Computed values

YAlCO (space group P6₃mc, #186), (112̄0)-oriented surface, 8.6 Å film by BEEF-vdW → electron affinity χ 2.45 eV
ordered InTe₀.₂₅Se₀.₃₇₅S₀.₃₇₅, neutral Se-on-In antisite defect (SeIn) (site 7 of 8) in a sheet, 32-atom cell by hybrid DFT (HSE06) (remark: doubtful: the cell, or its vacuum, may be too small for this result) → electron affinity χ 4.32 eV
ordered MoS₀.₅Se₀.₅Te, neutral Te vacancy (VTe) (site 2 of 2) in a sheet, 36-atom cell by r2SCAN+D3(BJ) (remark: doubtful) → electron affinity χ 4.35 eV
YAgSe2 (space group P212121), (001) surface, 13.6 Å film by optB88-vdW → electron affinity χ 4.65 eV
Ba₂Ca₂SbBiS (space group I4mm, #107), (100)-oriented surface, 10.4 Å film by mBEEF → electron affinity χ 1.93 eV
KLaSSe (space group R3m, #160), (112̄0)-oriented surface, 10.8 Å film by hybrid DFT (HSE06) → electron affinity χ 2.00 eV
SnHfSe₃ (space group P2₁/m, #11), isolated sheet, 1 layer by TASK → electron affinity χ 4.34 eV
Mg₂SiO₄ (space group Fddd, #70), (010)-oriented surface, 4.7 Å film by DFT (PBEsol) → electron affinity χ 3.59 eV
ReSTe (space group P1̄, #2), isolated sheet, 3 layers by HSEsol → electron affinity χ 3.96 eV
Ag₃MnF₇ (space group Cm, #8), (010)-oriented surface, 10.6 Å film by hybrid DFT (HSE06) (remark: doubtful: this k-mesh is coarse for a metal) → electron affinity χ 4.67 eV
ScAsSe (space group Pnma, #62), (001)-oriented surface, 13.6 Å film by DFT (r2SCAN) → electron affinity χ 4.59 eV
GdO₂ (space group C2/m, #12), (010)-oriented surface, 3.9 Å film by DFT (r2SCAN) → electron affinity χ 1.27 eV
HgZn₂S₃ (space group Cmc2₁, #36), (010)-oriented surface, 10.2 Å film by DFT (r2SCAN) → electron affinity χ 4.41 eV
Hg₃STe₂ (space group Imm2, #44), (100)-oriented surface, 8.9 Å film by DFT (PBEsol) → electron affinity χ 4.40 eV
WMo4S10 (space group Cm), sheet, 2 layers by rVV10 (remark: doubtful) → electron affinity χ 4.49 eV
BaZnO₂ (space group Pna2₁, #33), (100)-oriented surface, 15.8 Å film by HISS → electron affinity χ 0.55 eV